DFT results

HSE06 + spin-orbit coupling gives electrons in Hg2CdSe2S (Cmc21) a peak relaxation-time-normalized power factor at room temperature of 0.91 ×10¹⁰ W/(m K² s), a peak relaxation-time-normalized power factor at 600 K of 2.6 ×10¹⁰ W/(m K² s) and a peak relaxation-time-normalized power factor at 900 K of 4.7 ×10¹⁰ W/(m K² s).